First-principles data

With r²SCAN+rVV10, we obtain for the reaction Si-O + H2 → Si-H + H-O of one molecule with one Si-O bond in Zn₂SiO₄ glass (one 1.6 Å Si–O bond chosen for a low transition state, attacked Si bonded to 4 O, leaving O bonded to 1 Si and 1 Zn at 109° to the bond, with the molecule alongside before reaction) (remark: a learned potential made the glass) a Bader charge of the attacked Si of 3.22 e, a Bader charge of the leaving O of -1.49 e, a Bader charge of the molecule's attacking H of -0.10 e and a Bader charge of the transferred H of 0.13 e. With r²SCAN+rVV10, we obtain for the reaction Si-N + HCl → Si-Cl + H-N of one molecule with one Si-N bond in Si₂N₂O glass (at one 1.72 Å bond picked for a low transition state, with the attacked Si bonded to 1 O and 3 N, and the leaving N to 3 Si at angles of 87° and 122° to the bond, before the molecule comes) (remark: a learned potential made the glass) a Bader charge of the attacked Si of 3.13 e and a Bader charge of the leaving N of -2.29 e. Calculations on the reaction Si-O + H2 → Si-H + H-O of one molecule with one Si-O bond in densified glassy SiO₂ (product structure from scission of a representative 1.61 Å bond in a 142° Si–O–Si bridge, target Si originally bound to 4 O, departing O to 2 Si) with r²SCAN+rVV10 (remark: the glass is a bond-switching model) yield a Bader charge of the attacked Si of 3.12 e, a Bader charge of the leaving O of -1.47 e, a Bader charge of the molecule's attacking H of -0.65 e and a Bader charge of the transferred H of 0.66 e. Calculations on the reaction Si-C + HCl → Si-Cl + H-C of one molecule with one Si-C bond in H-free amorphous silicon oxycarbide with 9 at.% C (Si₄₂C₁₀O₆₄ model) (at one 1.89 Å bond picked as typical, with the attacked Si bonded to 3 O and 1 C, and the leaving C to 4 Si at angles of 107°, 114° and 117° to the bond, before the molecule comes) with r²SCAN+rVV10 (remark: the glass is a bond-switching model) yield a Bader charge of the attacked Si of 3.14 e and a Bader charge of the leaving C of -2.74 e. With r²SCAN+rVV10, we obtain for the reaction Si-CH3 + CH3OH → Si-OCH3 + CH4 of one molecule with one Si-CH3 bond in hydrogenated amorphous silicon carbide (a-SiC:H, 42 at.% H, Si₄₀C₄₄H₆₀ cell) (one representative bond (d = 1.86 Å), attacked Si with 4 C neighbours, leaving C with 3 H and 1 Si neighbours at 107°, 113°, 114° to the bond, no molecule present) (remark: the glass is a bond-switching model) a Bader charge of the attacked Si of 2.75 e and a Bader charge of the leaving C of -0.76 e. With r²SCAN+rVV10, we obtain for the reaction Si-N + HBr → Si-Br + H-N of one molecule with one Si-N bond in non-crystalline SiOCN with 11 atom % H (represented by Si₄₀O₄₀N₁₈C₁₀H₁₄) (transition state (‡), representative 1.73 Å Si–N bond, Si with 3 O and 1 N, departing N with 3 Si at 115° and 122° to the bond) (remark: the glass is a bond-switching model; the highest of 2 saddles) a Bader charge of the attacked Si of 3.11 e, a Bader charge of the leaving N of -2.20 e, a Bader charge of the molecule's Br of -0.67 e and a Bader charge of the transferred H of 0.60 e. With r²SCAN+rVV10, we obtain for the reaction Si-OH + CH3OH → Si-OCH3 + H2O of one molecule with one Si-OH bond in amorphous SiO2 with one OH group to six Si (modelled as Si36O75H6) (at one 1.61 Å bond picked as typical, with the attacked Si bonded to 4 O, and the leaving O to 1 H and 1 Si at an angle of 123° to the bond, at the transition state) (remark: the glass is a bond-switching model) a Bader charge of the attacked Si of 3.27 e, a Bader charge of the leaving O of -1.36 e, a Bader charge of the molecule's O of -1.34 e and a Bader charge of the transferred H of 0.66 e. With r²SCAN+rVV10, we obtain for the reaction Si-N + HBr → Si-Br + H-N of one molecule with one Si-N bond in non-crystalline SiBCN with 8 atom % H (represented by Si₂₈B₂₄N₅₄C₈H₁₀) (at one 1.77 Å bond picked for a low transition state and for a low product, with the attacked Si bonded to 3 N and 1 C, and the leaving N to 1 H, 1 B and 1 Si at angles of 108° and 146° to the bond, before the molecule comes) (remark: the glass is a bond-switching model) a Bader charge of the attacked Si of 2.99 e and a Bader charge of the leaving N of -1.93 e. With r²SCAN+rVV10, we obtain for the reaction Si-H + NH3 → Si-NH2 + H2 of one molecule with one Si-H bond in Si₅₂N₅₆H₁₆ model of Si-rich a-SiN:H with 13% hydrogen content (at one 1.49 Å bond picked for a low product, with the attacked Si bonded to 1 H, 2 N and 1 Si, and the leaving H to 1 Si, before the molecule comes) (remark: the glass is a bond-switching model) a Bader charge of the attacked Si of 2.19 e and a Bader charge of the leaving H of -0.65 e. With r²SCAN+rVV10, we obtain for the reaction Si-O + H2S → Si-SH + H-O of one molecule with one Si-O bond in porous low-k organosilicate glass (SiCOH) with two methyl groups per three Si atoms (simulated as Si₂₇C₁₈O₄₅H₅₄) (saddle-point configuration for one bond chosen for a low-lying TS, originally 1.63 Å long, with target Si attached to 3 O and 1 C and departing O to 2 Si at 144° relative to the bond) (remark: the glass is a bond-switching model) a Bader charge of the attacked Si of 3.00 e, a Bader charge of the leaving O of -1.54 e, a Bader charge of the molecule's S of -0.54 e and a Bader charge of the transferred H of 0.64 e. Calculations on the reaction Si-O + NH3 → Si-NH2 + H-O of one molecule with one Si-O bond in Hf₂Si₂O₅N₂ glass (at one 1.65 Å bond picked as typical, with the attacked Si bonded to 2 O and 2 N, and the leaving O to 1 Si and 2 Hf at angles of 85° and 133° to the bond, with the molecule beside it, before it reacts) with r²SCAN+rVV10 (remark: a learned potential made the glass; other bonds change too) yield a Bader charge of the attacked Si of 3.13 e, a Bader charge of the leaving O of -1.47 e, a Bader charge of the molecule's N of -1.26 e and a Bader charge of the transferred H of 0.46 e.